PBE+D3(BJ) gives P substituting for S (next to 1 Sn and 2 Zr) in ZrSnS4 [P2/m] (1 in 16) a mean dopant-site bond length (CN = 3) of 2.474 Å and a per-atom volume change ΔV/V0 of -0.070 %.